DFT results

When tetragonal pentamolybdenum trisilicide (space group I4/mcm) (0.2 at.% Si-rich) is calculated with r²SCAN + transition-state theory with r²SCAN vibrations (remark: this method missed its lab check on diffusion in compounds; a lower path may exist), the Arrhenius activation energy of the basal-plane mass-transport diffusion coefficient of Mo (not the tracer coefficient) at 300 °C is 5.03 eV, the lg(D⊥c/(cm²/s)) of Mo, net-transport non-tracer diffusivity, T = 100 °C is -69.2, the lg(D⊥c/(cm²/s)) of Mo, net-transport non-tracer diffusivity, T = 300 °C is -45.6, the lg(D⊥c/(cm²/s)) of Mo, net-transport non-tracer diffusivity, T = 400 °C is -39.0, the frequency factor D0 for net molybdenum transport perpendicular to the c axis (not tracer diffusion) is 0.04 cm²/s and the activation volume of the non-tracer, net-transport diffusivity of Mo within the ab plane is 1.27 atomic volumes.

We ran RPBE + transition-state theory with r²SCAN vibrations on monoclinic Al₈Mo₃ (space group C2/m) (0.2 at% Al above stoichiometry, axes chosen so that β = 101°) (remark: the same calculation in r2SCAN missed its lab check on diffusion in compounds; a lower path may exist) and found that its activation energy for net-transport (not tracer) diffusion of Mo along the a axis at 300 °C is 4.29 eV, its log₁₀(Da / cm² s⁻¹) for net Mo transport at 100 °C (non-tracer) is -60.0, its log₁₀(Da / cm² s⁻¹) for net Mo transport at 300 °C (non-tracer) is -39.8 and its log₁₀(Da / cm² s⁻¹) for net Mo transport at 400 °C (non-tracer) is -34.2.